Computed values

| Crystal | Symmetry | Case | Theory | Remark | Surface energy γ [J/m2] |
|---|---|---|---|---|---|
| Ir₃ZrRhBi₃O₁₄ | C2/m | (2 0 1̄) surface | DFT-r2SCAN | - | 1.21 |
| Ga₅NiCo₄ | P4/m | (2 1 0) surface | DFT-r2SCAN | - | 1.63 |
| Sn₂Pd₃S₂ | R3̄m | (0001) surface | r2SCAN+rVV10 | - | 0.68 |
| Mg₉Bi₂Te₆ | I2₁3 | (2 1 1) surface | r2SCAN+rVV10 | may be polar | 0.50 |
| GaTlSe₂ | Cc | (0 0 1) surface | r2SCAN+rVV10 | - | 0.24 |
| In₂Tl₄Se₅ | P31m | (213̄0) surface | r2SCAN+rVV10 | - | 0.42 |
| WRe | Fd-3m | (111) surface | DFT-r2SCAN | - | 3.41 |
| Fe₅Si₃ | Cmmm | (1 1 0) surface | DFT-r2SCAN | - | 2.05 |
| MgSb₂S₄ | C2/m | (2 0 3̄) surface | r2SCAN+rVV10 | - | 0.39 |
| As4Te4 | P21/c | (22-1) surface | r2SCAN+rVV10 | - | 0.20 |
| CrZn₃Cs₄O₈ | P4̄ | (0 0 1) surface, NM calculation | DFT-r2SCAN | - | 0.31 |
| SiB5C | Cm | (111) surface | DFT-r2SCAN | may be polar | 2.56 |
| beta-GaCuO₂ | - | (0 1 0) surface | r2SCAN+U+rVV10 | - | 1.34 |
| ScTl₂KF₆ | Fm3̄m | (1 1 0) surface | DFT-r2SCAN | perhaps lowered by a distortion | 0.24 |
| Mn₈Ca₅Sr₃O₂₄ | Pmc2₁ | (1 0 0) surface | r2SCAN+U | may be polar | 1.27 |
| V₈CuO₂₀ | Amm2 | (0 0 1) surface | DFT-r2SCAN | - | 0.13 |